Computed values

bare Cu(111), inhibitor layer of 1,3-dimethylimidazol-2-ylidene (bound by IMe → C5H7N2* + ½ H2), 1.48 nm² cell; r2SCAN+rVV10 (remark: this method missed its lab check on layers' densities and losses); reaction energy per added molecule (from 0 to 0.7 per nm²): -1.26 eV; reaction energy per added molecule (from 0.7 to 1.3 per nm²): -1.20 eV; reaction energy per added molecule (from 1.3 to 2 per nm²): -1.09 eV; reaction energy per added molecule (from 2 to 2.7 per nm²): -0.99 eV; reaction energy per added molecule (from 2.7 to 3.4 per nm²): -0.56 eV; reaction energy per added molecule (from 3.4 to 4 per nm²): -0.39 eV